First-principles data

DFT-r2SCAN gives GaB2P3 (P3m1) (+1.6% biaxial strain in the (0001) plane) a cell parameter a of 3.466 Å, a cell parameter along the c axis of 8.486 Å, a mass density of 3.466 g/cm^3, an average nearest-neighbor distance of 2.029 Å, a smallest first-neighbour distance of gallium of 2.232 Å and a longest Ga bond length in the first coordination shell of 2.335 Å. DFT-r2SCAN predicts that SnSiO4 (I-4) (at 5 GPa) has a cell parameter a of 4.411 Å, a cell parameter along the c axis of 8.493 Å, a mass density of 4.237 g/cm^3, an average nearest-neighbor distance of 1.676 Å, a smallest first-neighbour distance of tin of 1.940 Å and a longest Sn bond length in the first coordination shell of 1.940 Å. DFT-r2SCAN gives Pt5Mg (Cmmm) (-0.75% uniaxial strain along [100]) a cell parameter a of 3.910 Å, a cell parameter along the b axis of 11.92 Å, a cell parameter along the c axis of 3.906 Å, a mass density of 18.24 g/cm^3, an average nearest-neighbor distance of 2.744 Å and a smallest first-neighbour distance of platinum of 2.739 Å. DFT-r2SCAN gives AgSbSe (Pnma) a cell parameter a of 12.84 Å, a cell parameter along the b axis of 4.335 Å, a cell parameter along the c axis of 6.368 Å, a mass density of 5.785 g/cm^3 and an average nearest-neighbor distance of 2.594 Å. DFT-r2SCAN predicts that ThCa2S4 (Cmmm) (-4.5% uniaxial strain along [001]) has a cell parameter a of 8.159 Å, a cell parameter along the b axis of 11.69 Å, a cell parameter along the c axis of 3.954 Å, a mass density of 3.880 g/cm^3, an average nearest-neighbor distance of 2.793 Å and a smallest first-neighbour distance of thorium of 2.762 Å. DFT-r2SCAN gives Cu2Pd3Ge (Cmmm) (-2% uniaxial strain along [010]) a cell parameter a of 4.045 Å, a cell parameter along the b axis of 11.57 Å, a cell parameter along the c axis of 3.495 Å, a mass density of 10.53 g/cm^3, an average nearest-neighbor distance of 2.588 Å and a smallest first-neighbour distance of germanium of 2.569 Å. DFT-r2SCAN gives NiZrSi (P4/nmm) a cell parameter a of 3.766 Å, a cell parameter along the c axis of 6.380 Å, a mass density of 6.533 g/cm^3 and an average nearest-neighbor distance of 2.493 Å. DFT-HSE06 predicts that lithium tetrachlorogallate (I-4) (remark: doubtful: two programs disagree under PBEsol) has a cell parameter a of 5.935 Å. DFT-r2SCAN gives Ga2Al2P3As (Pmm2) a cell parameter a of 3.904 Å, a cell parameter along the b axis of 3.904 Å, a cell parameter along the c axis of 11.02 Å, a mass density of 3.572 g/cm^3 and an average nearest-neighbor distance of 2.382 Å. DFT-r2SCAN predicts that VPtAl2 (P4/mmm) has a cell parameter a of 3.984 Å, a cell parameter along the c axis of 3.571 Å, a mass density of 8.789 g/cm^3 and an average nearest-neighbor distance of 2.675 Å. DFT-r2SCAN gives AlInP2 (P3m1) (at 4 GPa) a cell parameter a of 3.944 Å, a cell parameter along the c axis of 6.516 Å, a mass density of 3.855 g/cm^3, an average nearest-neighbor distance of 2.379 Å, a smallest first-neighbour distance of phosphorus of 2.331 Å and a longest P bond length in the first coordination shell of 2.517 Å. DFT-r2SCAN gives Zn2CuBa (R-3m) a cell parameter a of 4.309 Å, a cell parameter along the c axis of 17.49 Å, a mass density of 5.874 g/cm^3 and an average nearest-neighbor distance of 2.716 Å. DFT-r2SCAN predicts that Pb2Li2Se3 (C2/m) has a cell parameter a of 13.58 Å, a cell parameter along the b axis of 4.350 Å, a cell parameter along the c axis of 6.939 Å, a mass density of 6.089 g/cm^3, an average nearest-neighbor distance of 2.618 Å and a β angle of the conventional unit cell of 117.7 degrees. DFT-r2SCAN gives Nb2TaN3 (P63/mmc) a cell parameter a of 2.963 Å, a cell parameter along the c axis of 16.78 Å, a mass density of 10.64 g/cm^3 and an average nearest-neighbor distance of 2.205 Å. DFT-r2SCAN predicts that V2SnSrO8 (P-3m1) has a cell parameter a of 5.565 Å, a cell parameter along the c axis of 6.873 Å, a mass density of 3.929 g/cm^3, an average nearest-neighbor distance of 1.799 Å, a smallest first-neighbour distance of oxygen of 1.631 Å and a longest O bond length in the first coordination shell of 1.731 Å. DFT-r2SCAN predicts that Zn4CdS2Te3 (Cm) has a cell parameter a of 13.81 Å, a cell parameter along the b axis of 4.198 Å, a cell parameter along the c axis of 10.20 Å, a mass density of 5.277 g/cm^3, an average nearest-neighbor distance of 2.448 Å and a β angle of the conventional unit cell of 119.1 degrees. Experimentally, unstrained AgGaTe2 (chalcopyrite, I-42d) has a = 6.301, c = 11.96 Å (298 K) and a density of 6.05 g/cm³ (X-ray). DFT-HSE06 predicts that silver gallium ditelluride (I-42d) (-3% biaxial strain in the (110) plane) has a cell parameter a of 6.373 Å, a cell parameter along the c axis of 11.78 Å, a mass density of 6.018 g/cm^3, an average nearest-neighbor distance of 2.644 Å, a smallest first-neighbour distance of tellurium of 2.606 Å and a longest Te bond length in the first coordination shell of 2.789 Å. DFT-PBEsol gives CaLuCo2Ge2 (C2/m) a cell parameter a of 7.183 Å, a cell parameter along the b axis of 4.140 Å, a cell parameter along the c axis of 7.057 Å, a mass density of 7.567 g/cm^3, an average nearest-neighbor distance of 2.575 Å and a mean nearest-neighbour (NN) distance of lutetium for a coordination number of 12 of 2.804 Å. DFT-PBEsol gives NiCoLaAs2 (I-4m2) a cell parameter a of 4.060 Å, a cell parameter along the c axis of 10.10 Å, a mass density of 8.106 g/cm^3, an average nearest-neighbor distance of 2.503 Å, a smallest first-neighbour distance of lanthanum of 3.184 Å and a longest La bond length in the first coordination shell of 3.240 Å. DFT-r2SCAN gives Ca5Se4Te (I4/m) a cell parameter a of 9.525 Å, a cell parameter along the c axis of 6.043 Å, a mass density of 3.901 g/cm^3, an average nearest-neighbor distance of 2.943 Å and a mean nearest-neighbour (NN) distance of calcium for a coordination number of 6 of 3.016 Å. DFT-PBEsol predicts that Zn2CdTeSe2 (Cm) has a cell parameter a of 13.90 Å, a cell parameter along the b axis of 4.183 Å, a cell parameter along the c axis of 5.945 Å, a mass density of 5.638 g/cm^3, an average nearest-neighbor distance of 2.501 Å and a mean nearest-neighbour (NN) distance of tellurium for a coordination number of 4 of 2.656 Å. When unstrained Al4SiC4 (hexagonal, P63mc) is measured, the density is 3.03 g/cm³. When unstrained Al4SiC4 (8H, P63mc) is measured, a = 3.277, c = 21.676 Å (X-ray diffraction). DFT-HSE06 predicts that Al4SiC4 (P63mc) (+1% uniaxial strain along [1-100]) has a cell parameter a of 3.293 Å, a cell parameter along the c axis of 21.65 Å, a mass density of 3.027 g/cm^3, an average nearest-neighbor distance of 1.935 Å, a smallest first-neighbour distance of aluminum of 1.907 Å and a longest Al bond length in the first coordination shell of 2.166 Å. Experiment gives AuSb2 (aurostibite, Pa-3) a density of 9.98 g/cm³ (synthetic). DFT-r2SCAN gives AuSb2 (Pnnm) a cell parameter a of 5.464 Å, a cell parameter along the b axis of 6.765 Å, a cell parameter along the c axis of 4.308 Å, a mass density of 9.187 g/cm^3, an average nearest-neighbor distance of 2.780 Å and a mean nearest-neighbour (NN) distance of gold for a coordination number of 6 of 2.792 Å. DFT-r2SCAN gives InZr2N3 (C2/m) a cell parameter a of 5.634 Å, a cell parameter along the b axis of 3.257 Å, a cell parameter along the c axis of 8.062 Å, a mass density of 7.617 g/cm^3, an average nearest-neighbor distance of 2.294 Å and a mean nearest-neighbour (NN) distance of indium for a coordination number of 6 of 2.329 Å.